r²SCAN+D3(BJ) predicts that a two-dimensional crystal of monoclinic ordered InSe₀.₇₅S₀.₂₅ [Pm, monoclinic] (1 layer) (remark: doubtful) has an ionization energy of 6.36 eV.

hybrid DFT (HSE06) gives a slab model of the (100) surface of K₂NaNbSe₄ (about 12 Å thick (on the ordered crystal's own axes), with S for the outermost Se) an ionization energy of 6.07 eV.

HSE03 predicts that a (112̄0) slab of rhombohedral NaCrSe₂ [R3m, rhombohedral] (7.4 Å film) has an ionization energy of 4.98 eV.

r²SCAN+D3(BJ) gives a sheet of AuInTe2 [Pccm] (2 layers) an ionization energy of 5.56 eV.

DFT (PBEsol) gives a (010) slab of monoclinic Y₂Cu₂O₅ [C2/m, monoclinic] (5.8 Å film) an ionization energy of 4.38 eV.

DFT (PBEsol) predicts that a (010) slab of monoclinic Si₅CGe₄ [Cm, monoclinic] (3.7 Å film) has an ionization energy of 5.14 eV.

hybrid DFT (HSE06) predicts that a (112̄0) slab of rhombohedral BeCd₃S₂Te₂ [R3m, rhombohedral] (4.2 Å film) has an ionization energy of 6.36 eV.

r²SCAN+D3(BJ)-ATM predicts that a (010) slab of double perovskite MgLa₂PtO₆ (8.5 Å film) has an ionization energy of 5.37 eV.

DFT (LDA) predicts that a (112̄0) slab of hexagonal RbZnP [P6̄m2, hexagonal] (12.2 Å film) has an ionization energy of 3.58 eV.

optB88-vdW predicts that a (110) slab of orthorhombic ordered Ga₀.₅Al₀.₅Sb [Pca2₁, orthorhombic] (10.6 Å film) has an ionization energy of 4.39 eV.

HSE12s predicts that a (112̄0) slab of trigonal LaNiO₆I [P312, trigonal] (7.8 Å film) has an ionization energy of 6.88 eV.

HSEsol gives a (100) slab of tetragonal In₂AlNAs₂ [I4̄m2, tetragonal] (4.0 Å film) an ionization energy of 5.19 eV.

DFT (r2SCAN) gives a (112̄0) slab of trigonal RbLiRuF₆ [P312, trigonal] (5.3 Å film) (remark: doubtful: the run may have ended in a false, metastable or unconverged electronic or spin state) an ionization energy of 6.28 eV.

DFT (PBEsol) predicts that a (010) slab of monoclinic CdZn₄S₂Te₃ [Cm, monoclinic] (4.2 Å film) has an ionization energy of 5.61 eV.

DFT (PBEsol) gives a (010) slab of monoclinic Li₃OsO₄ [C2/m, monoclinic] (5.8 Å film) (remark: not the ground state; doubtful: the cell isn't fully relaxed) an ionization energy of 4.58 eV.

hybrid DFT (HSE06) predicts that a (112̄0) slab of rhombohedral KTlCl₂ [R3m, rhombohedral] (10.8 Å film) has an ionization energy of 6.27 eV.